formula  symmetry  system  functional  remark  result
amorphous multicomponent oxide with In, Ga and Zn cations in a mole ratio of 10:1:1  -  O atom (bonded to 4 In; 3.87 Å from the defect) at an O vacancy holding two H (charge +2; as one H on metal and a hydroxyl; the missing O was bonded to 3 In and 1 Zn; nearest metals In at 1.9 Å, In at 2.3 Å, Zn at 2.6 Å, In at 2.8 Å and In at 3.4 Å)  HSE06 on r2SCAN geometries  such values missed their lab check; a learned potential made the glass  quadrupole coupling C_Q of ¹⁷O 2.13 MHz
gaseous Zr(NHMe)4  -  name: tetrakis(methylamido)zirconium  ωB97M-V//ωB97X-D3(BJ)  not checked against measurements  vertical ionization energy 8.04 eV; adiabatic ionization energy 7.24 eV
gas-phase dissociative ionization e⁻ + SnMe(OH) → Sn(OH)⁺ + CH3 + 2 e⁻  -  -  PBE0-D3(BJ)//ωB97X-D3(BJ)  not checked against measurements  thermochemical threshold energy at 0 K 9.15 eV
reaction SiCl₃N(CH₃)₂* → N(CH₃)₂* + SiCl₃* on Si-terminated IrSi(011) (axes b < a < c)  -  -  RPBE//rev-vdW-DF2  not checked against measurements  reaction energy (each species adsorbed separately) -1.11 eV
individual cobalt atom adsorbed on Ru(0001) with 1/4 ML of cobalt embedded in the first atomic layer  -  -  GGA-PBEsol  not checked against measurements; the added element's arrangement is assumed  hopping diffusion barrier in the easiest direction 0.411 eV
Mo(110) surface with a 1/2 ML (2×1) oxygen overlayer in threefold sites  -  surface Mo atom (bonded to 2 O and 10 Mo, and to N of the adsorbate; 0.9 Å below the adsorbate-free surface's top heavy atom) beside intact adsorbed NMe3, adsorbed at a surface density of 0.89 × 10¹⁴ per cm²  PBEsol ΔSCF on r2SCAN+rVV10 geometries  its lab check passed, but had no case like this  core-level Mo 3d5/2 binding energy (from the Fermi level, calibrated to one measured line) 228.35 eV; core-level Mo 3d5/2 binding-energy shift (relative to the substrate's own line) 0.45 eV
amorphous InGaZnO4 (cooled at 270 K/ps)  -  O atom (bonded to 3 Ga; 3.17 Å from the defect) at an O vacancy (charge +2; the missing O was bonded to 2 In and 1 Ga; nearest metals Ga at 1.9 Å, In at 2.4 Å, In at 2.6 Å, Ga at 3.5 Å and Ga at 3.5 Å)  r²SCAN  not checked against measurements; a learned potential made the glass; without the cell's charged background, about 0.2 eV higher per unit of positive charge; with the core hole its sign may differ  initial-state O 1s binding-energy shift (relative to its element's mean in the defect-free film) 0.88 eV; initial-state O 1s binding-energy shift (relative to the same atom without the defect) -0.03 eV
W (110), bare  -  reaction HfCp2Me2 → Hf(C5H5)2Me* + Me* (HfCp2Me2 = bis(cyclopentadienyl)dimethylhafnium) at a full inhibitor layer of bis(dimethylamino)dimethylsilane (bound by SiMe2(NMe2)2 → SiC4H12N* + C2H6N*; 1.3 per nm²), less one molecule per cell,, supercell area of 1.48 nm²  optB88-vdW//r2SCAN+rVV10  not checked against measurements  reaction energy (from the separated reactants to the adsorbed products) -0.88 eV
the gas-phase reaction TiI4 + SiH4 → TiHI3 + SiH3I  -  -  ωB97M-V//PBE0-D3(BJ)  not checked against measurements  reaction enthalpy at 298 K 83.8 kJ/mol; Gibbs energy of reaction at 298 K and 1 bar 71 kJ/mol; Gibbs energy of reaction at 500 K and 1 bar 61 kJ/mol; Gibbs energy of reaction at 700 K and 1 bar 50 kJ/mol
amorphous multicomponent oxide with In, Ga and Zn cations in a mole ratio of 2:2:1  -  Ga atom (bonded to 4 O; 4.00 Å from the defect) at interstitial H (charge -1; as H on metal; nearest metals Ga at 1.6 Å, Ga at 2.4 Å, Zn at 2.5 Å, Zn at 3.0 Å and In at 3.5 Å)  r²SCAN  not checked against measurements; a learned potential made the glass; usually not the lowest form at this charge; includes a lasting rearrangement of the glass; without the cell's charged background, about 0.2 eV higher per unit of positive charge; with the core hole its sign may differ  initial-state Ga 1s binding-energy shift (relative to its element's mean in the defect-free film) 0.05 eV; initial-state Ga 1s binding-energy shift (relative to the same atom without the defect) 0.04 eV
diamond cubic Si  Fd-3m  Mg migration by the interstitial mechanism, path: the lowest for long-range travel, charge +2  GGA-PBEsol  the same calculation in r2SCAN missed its lab check  migration volume (positive if pressure raises the barrier) 4.3 Å³; slope of the migration barrier with tensile biaxial strain in the (001) plane -30 meV/%; slope of the migration barrier with tensile strain under uniaxial stress along [110] (minimum over orientations) -38 meV/%; slope of the migration barrier with tensile strain under uniaxial stress along [110] (maximum over orientations) 10 meV/%
solid Sc(hfac)3  -  hypothetical P3̄ molecular crystal with 6 formula units in the primitive cell, packing taken from the Mo analog  r2SCAN+rVV10//rev-vdW-DF2  the same calculation in rev-vdW-DF2 missed its lab check on differences between like compounds  static sublimation energy (no vibrations) 161.3 kJ/mol; sublimation enthalpy at 298 K 155.7 kJ/mol